Calculated properties

Compound, Symmetry, Functional, Shear modulus [GPa], Young's modulus [GPa], Poisson ratio, Density [g/cm³], Hydrostatic bulk modulus [GPa], Universal anisotropy index
Sn3Rh7, "C2/m, monoclinic", r2SCAN, 83.6, 221, 0.32, 11.6, 209, 0.50